Simulation summary

crystal, symmetry, functional, theoretical energy band gap [eV]
CuZn3BS5, P1, HSEsol, 3.3